{"compound": "TaSi2 on Si(001), with segregated Sr", "method": "r²SCAN with HSE06 band edges", "remark": "this method failed its lab check", "φBn [eV]": 0.21, "φBp [eV]": 0.91}
{"compound": "hexagonal Er(0001)/hexagonal AlN(0001)A Schottky contact", "method": "r²SCAN+rVV10 with HSE06 band edges", "remark": "this method failed a lab check: a barrier's change between two metals on one substrate; 4f levels left out", "φBn [eV]": 2.88, "φBp [eV]": 2.76}